Relaxed structures from a DFT study of the ligand transfer F* + SiHCl(CH3)2 → Cl* + SiHF(CH3)2, which hands Cl to a top Sn atom (originally bonded to 6 F) on SnF4(001)

They can include metastable forms and reference structures, such as a clean host or a free molecule. Learned potentials proposed many of the starting structures, and made any amorphous part.

A slab (C2ClF120H7SiSn30), relaxed in r2SCAN+rVV10 with the first 40 atoms held:
161
Lattice="12.8433 0 0 0.0001 12.8432 0 0 0 30" pbc="T T F"
F 6.421 -0.001 6
F 2.568 1.284 6
F 11.558 2.568 6
F 7.705 3.852 6
F 3.853 5.136 6
F 0 6.421 6
F 8.99 7.705 6
F 5.137 8.99 6
F 1.284 10.274 6
F 10.274 11.558 6
Sn 6.421 -0.001 7.871
F 4.495 0.642 7.851
F 10.916 0.641 7.852
Sn 2.568 1.284 7.872
F 0.641 1.926 7.852
F 7.064 1.926 7.851
Sn 11.558 2.568 7.872
F 3.21 3.21 7.852
F 9.632 3.211 7.852
Sn 7.705 3.852 7.872
F 5.779 4.495 7.852
F 12.201 4.494 7.852
Sn 3.852 5.137 7.872
F 1.926 5.779 7.852
F 8.348 5.779 7.852
Sn -0.001 6.421 7.871
F 4.495 7.063 7.851
F 10.916 7.063 7.852
Sn 8.99 7.705 7.872
F 0.642 8.347 7.852
F 7.063 8.348 7.852
Sn 5.137 8.989 7.872
F 3.21 9.632 7.852
F 9.633 9.632 7.852
Sn 1.284 10.274 7.872
F 5.779 10.916 7.852
F 12.201 10.916 7.852
Sn 10.274 11.558 7.872
F 1.927 12.2 7.852
F 8.348 12.2 7.852
F 6.422 0.001 9.761
F 12.842 0.001 9.805
F 2.569 1.284 9.761
F 8.988 1.285 9.814
F 5.141 2.564 9.815
F 11.557 2.568 9.761
F 1.281 3.854 9.813
F 7.706 3.851 9.761
F 3.853 5.136 9.761
F 10.274 5.138 9.833
F -0.001 6.421 9.761
F 6.427 6.418 9.815
F 2.567 7.705 9.811
F 8.99 7.706 9.761
F 5.138 8.99 9.761
F 11.56 8.985 9.813
F 1.285 10.274 9.761
F 7.703 10.277 9.816
F 3.86 11.56 9.815
F 10.273 11.559 9.762
Sn 0.001 -0.001 11.695
F 4.502 0.639 11.714
F 10.919 0.645 11.702
Sn 8.99 1.284 11.704
F 0.636 1.928 11.7
F 7.063 1.925 11.718
Sn 5.137 2.568 11.705
F 3.21 3.21 11.695
F 9.632 3.212 11.711
Sn 1.284 3.852 11.703
F 5.784 4.494 11.704
F 12.203 4.498 11.71
Sn 10.276 5.137 11.724
F 1.922 5.781 11.704
F 8.351 5.784 11.716
Sn 6.423 6.421 11.705
F 4.495 7.059 11.696
F 10.918 7.062 11.716
Sn 2.57 7.704 11.7
F 0.641 8.34 11.707
F 7.067 8.346 11.703
Sn 11.56 8.989 11.703
F 3.211 9.631 11.697
F 9.632 9.623 11.698
Sn 7.707 10.273 11.706
F 5.782 10.92 11.717
F 12.206 10.915 11.692
Sn 3.854 11.558 11.705
F 1.928 12.203 11.693
F 8.341 12.202 11.71
F 2.554 1.283 13.633
F 9.003 1.282 13.591
F 5.125 2.584 13.594
F 1.296 3.85 13.592
F 3.846 5.145 13.641
F 10.279 5.137 13.617
F 6.414 6.425 13.594
F 2.57 7.705 13.591
F 5.131 8.973 13.634
F 11.564 8.995 13.593
F 1.286 10.278 13.633
F 7.715 10.261 13.595
F 10.285 11.533 13.618
F 3.836 11.551 13.594
F 0.002 12.84 13.585
F 6.415 0.002 13.715
F 11.564 2.61 13.653
F 7.725 3.877 13.654
F 12.826 6.397 13.671
F 9.002 7.695 13.671
F 4.48 0.646 15.536
F 10.93 0.639 15.495
Sn 2.558 1.283 15.523
F 7.061 1.941 15.528
Sn 11.551 2.574 15.542
Sn 7.711 3.864 15.544
F 5.777 4.497 15.544
Sn 3.851 5.134 15.53
F 0.648 8.344 15.533
Sn 5.14 8.985 15.524
Sn 1.286 10.268 15.522
F 5.774 10.907 15.529
Sn 10.28 11.563 15.508
F 8.359 12.2 15.522
Sn 6.42 0.003 15.606
F 0.634 1.917 15.557
F 3.198 3.212 15.554
F 9.614 3.164 15.565
F 12.281 4.466 15.606
F 1.93 5.79 15.57
F 8.311 5.797 15.586
Sn 12.838 6.417 15.56
F 4.495 7.061 15.57
F 10.933 7.109 15.582
Sn 8.996 7.705 15.561
F 7.066 8.35 15.555
F 3.212 9.627 15.557
F 9.637 9.638 15.573
F 12.202 10.911 15.557
F 1.919 12.197 15.559
F 2.572 1.281 17.397
F 11.551 2.446 17.413
F 7.637 3.822 17.417
F 3.862 5.122 17.404
F 0.054 6.497 17.433
F 8.957 7.761 17.433
F 5.146 9.002 17.399
F 1.284 10.263 17.396
F 10.275 11.613 17.383
F 10.353 5.077 17.51
Cl 6.429 12.842 17.875
H 12.134 4.494 19.142
Si 10.718 4.926 19.099
H 9.681 2.693 19.294
H 11.088 7.35 19.385
C 9.603 3.642 19.826
H 8.561 3.964 19.807
C 10.498 6.583 19.888
H 9.451 6.892 19.878
H 9.884 3.465 20.868
H 10.827 6.538 20.93
